First-principles data

| Formula | Theory | Remark | Result |
|---|---|---|---|
| Si₀.₃₅Al₀.₃Y₀.₁₈Ta₀.₁₇O₁.₈₄₅ glass | HSE06 hybrid DFT | a learned potential made the glass | calculated gap with tail states 5.43 eV |
| Ga₀.₁₂Ge₀.₄Se₀.₄₈ glass | r2SCAN+D3 | a learned potential made the glass | formation energy -0.211 eV/atom |
| Si–C–N glass (61 at.% Si, 20 at.% C and 19 at.% N, 2.588 g/cm3) | r2SCAN with HSE06's shift | a learned potential made the glass; this method failed a lab check: refractive index | refractive index at 633 nm 3.250 |
| amorphous Sn49In37Si14 oxide | r2SCAN+rVV10 | a learned potential made the glass | density 6.132 g/cm³; Young's modulus 106 GPa; mean coordination of the cations 5.52; mean bond length 2.058 Å; formation energy -1.93 eV/atom |
| amorphous Si50Ba38Ta12 oxide | r2SCAN+rVV10 | a learned potential made the glass | density 4.473 g/cm³; Young's modulus 60.4 GPa; mean coordination of the cations 5.62; mean bond length 2.285 Å; formation energy -3.16 eV/atom |
| Sn₀.₃₆In₀.₃₂Zn₀.₃₂O₁.₅₂ glass | r2SCAN with HSE06's shift | a learned potential made the glass | refractive index at 633 nm 2.105 |
| Bi₀.₁₇Te₀.₈₃O₁.₉₂ glass | r2SCAN+rVV10 | a learned potential made the glass | density 6.020 g/cm³; Young's modulus 40.4 GPa; mean coordination of the cations 4.37; mean bond length 2.059 Å; formation energy -1.15 eV/atom |
| aluminum silicon oxynitride glass (Si/(Al+Si) = 0.39, N/(N+O) = 0.32) | HSE06 hybrid DFT | a learned potential made the glass | calculated gap with tail states 4.40 eV |
| Si₀.₁₅Se₀.₇₁S₀.₁₄ glass | r2SCAN with HSE06's shift | a learned potential made the glass; this method failed a lab check: Tauc gap, between like materials | calculated Tauc gap 1.67 eV |
| Ge₀.₃₂As₀.₁₃Te₀.₅₅ glass | r2SCAN with HSE06's shift | a learned potential made the glass | refractive index at 1550 nm 4.423 |
| Ge₀.₀₇Si₀.₂₁Te₀.₇₂ glass | r2SCAN with HSE06's shift | a learned potential made the glass | refractive index at 1550 nm 3.320 |
| silicon aluminum oxynitride glass (Al/(Si+Al) = 0.1, N/(N+O) = 0.33) | r2SCAN with HSE06's shift | a learned potential made the glass | calculated Tauc gap 5.89 eV; refractive index at 633 nm 1.687 |
| Ge₀.₃₉Te₀.₄Se₀.₂₁ glass | r2SCAN with HSE06's shift | a learned potential made the glass | refractive index at 1550 nm 4.079 |
| aluminum silicon lanthanum oxynitride glass (Si/(Al+Si+La) = 0.38, La/(Al+Si+La) = 0.12, N/(N+O) = 0.12) | HSE06 hybrid DFT | a learned potential made the glass | calculated gap with tail states 4.55 eV |
| Si₀.₄₈Se₀.₅₂ glass | r2SCAN+rVV10 | a learned potential made the glass | density 3.233 g/cm³; Young's modulus 29.0 GPa; mean coordination 2.96; mean bond length 2.317 Å; formation energy -0.259 eV/atom |
| Ge₀.₄₃Te₀.₃₆Se₀.₂₁ glass | r2SCAN meta-GGA | a learned potential made the glass | static dielectric constant 23.2 |